Simulation summary

amorphous In-Ga-Zn oxide (In:Ga:Zn = 3:1:2), Zn atom (bonded to 5 O; 3.59 Å from the defect) at an O vacancy (charge 0; the missing O was bonded to 2 In and 1 Ga; nearest metals In at 1.7 Å, In at 2.3 Å, Ga at 2.4 Å, Ga at 3.1 Å and Zn at 3.5 Å)
functional: LAK on r²SCAN geometries
remark: such values missed their lab check; a learned potential made the glass; it may ionize in a larger cell; the sign means little, as η is near 1
electric quadrupole interaction constant C_Q(⁶⁷Zn): 24.2 MHz

amorphous InGaZnO4, Zn atom (bonded to 3 O and 1 H; to 4 O without the defect; 1.87 Å from the defect) at an O vacancy holding one H (charge -1; as H on metal; the missing O was bonded to 1 In, 1 Ga and 2 Zn; nearest metals Ga at 1.7 Å, Zn at 2.0 Å, Zn at 2.4 Å, In at 3.1 Å and Ga at 3.2 Å)
functional: LAK on r²SCAN geometries
remark: such values missed their lab check; a learned potential made the glass; it may ionize in a larger cell; metals trap two of the electrons, and in HSE06 such forms are almost never as stable as charge +1; the sign means little, as η is near 1
electric quadrupole interaction constant C_Q(⁶⁷Zn): 8.7 MHz

amorphous In-Ga-Zn oxide (In:Ga:Zn = 2:2:1), Zn atom (bonded to 4 O; 2.22 Å from the defect) at interstitial H (charge -1; as a hydroxyl; nearest metals Zn at 2.2 Å, In at 2.5 Å, In at 2.6 Å, Ga at 2.7 Å and Zn at 2.7 Å)
functional: LAK on r²SCAN geometries
remark: such values missed their lab check; a learned potential made the glass; metals trap two of the electrons, and in HSE06 such forms are almost never as stable as charge +1; includes a lasting rearrangement of the glass
electric quadrupole interaction constant C_Q(⁶⁷Zn): -22.7 MHz

amorphous Ga-Zn-O with Ga:Zn = 1:5, Zn atom (bonded to 3 O; to 4 O without the defect; 2.42 Å from the defect) at an O vacancy (charge 0; the missing O was bonded to 1 Ga and 2 Zn; nearest metals Ga at 1.6 Å, Zn at 1.7 Å, Zn at 2.4 Å, Zn at 2.8 Å and Zn at 2.8 Å)
functional: LAK on r²SCAN geometries
remark: such values missed their lab check; a learned potential made the glass
electric quadrupole interaction constant C_Q(⁶⁷Zn): 46.4 MHz